First-principles data

Crystal & Space group & Theory & ΔE_f [eV/atom] \\
\hline
Mn4Sb3 & C2/m & DFT-r2SCAN & -0.17 \\
tetragonal CuZn3Al12 & P4/mmm, #123 & DFT-r2SCAN & 0.02 \\
Ca3Al2TiSi3O13F2 & P-1 & DFT-r2SCAN & -3.40 \\
orthorhombic KRhGeO4 & Imma, #74 & DFT-r2SCAN & -1.41 \\
rhombohedral Sr2MgRuO6 & R-3, #148 & DFT-r2SCAN & -2.38 \\
hexagonal CaGa2As2 & P6_3/mmc, #194 & DFT-r2SCAN & -0.78 \\
triclinic C32H32N2O2 & P-1, #2 & r2SCAN+rVV10 & -0.06 \\
monoclinic Ni2TiS3 & P2_1/m, #11 & r2SCAN+rVV10 & -0.87 \\
orthorhombic Tb2ReB6 & Pbam, #55 & DFT-r2SCAN & -0.68 \\
monoclinic Na3Sr2MoO6 & C2/m, #12 & r2SCAN+U & -2.32 \\
Na2SrIrO4 & I-4m2 & DFT-r2SCAN & -1.77 \\
tetragonal Y4ScRu5 & P4/mmm, #123 & DFT-r2SCAN & -0.33 \\
tetragonal ScMgRh4In2 & P4/mmm, #123 & DFT-r2SCAN & -0.78 \\
monoclinic VAuGa & P2_1/m, #11 & DFT-r2SCAN & -0.23 \\
tetragonal MgCo2RhC & P4/mmm, #123 & DFT-r2SCAN & -0.09 \\
tetragonal Ta2Ir2InSb & I-42d, #122 & DFT-r2SCAN & -0.56 \\
monoclinic Zr4C3 & C2/m, #12 & DFT-r2SCAN & -0.93 \\
tetragonal SrRh2Sb2 & I4/mmm, #139 & DFT-r2SCAN & -0.74 \\
CaCuHg2F8 & P-1 & r2SCAN+U & -2.32 \\
tetragonal Pt5AgP & P4/mmm, #123 & DFT-r2SCAN & -0.22 \\
monoclinic Li3NpSn2Se6 & C2/m, #12 & DFT-r2SCAN & -1.10 \\
tetragonal Ba2ZrSe4 & I4/mmm, #139 & r2SCAN+rVV10 & -2.05 \\
orthorhombic Cs2NaAlBi2 & Ibam, #72 & r2SCAN+rVV10 & -0.53 \\
tetragonal YCuZnGe2 & I-4m2, #119 & DFT-r2SCAN & -0.45 \\
orthorhombic Mg5Au2In4 & Pbam, #55 & DFT-r2SCAN & -0.32 \\
tetragonal Sr2PdH6 & I4/mmm, #139 & DFT-r2SCAN & -0.57 \\
Bi2MgMnO6 & P21/c & r2SCAN+U & -1.86 \\
rhombohedral C21H30AuF6Sb & R3, #146 & r2SCAN+rVV10 & -0.36 \\
rhombohedral Th2RuCl2 & R-3m, #166 & r2SCAN+rVV10 & -1.54 \\
cubic La12Co6In & Im-3, #204 & DFT-r2SCAN & -0.08 \\
tetragonal Ca2MnAu4Ga3 & P-4m2, #115 & DFT-r2SCAN & -0.56 \\
Zr3Co7Cu2 & R-3m & DFT-r2SCAN & -0.16 \\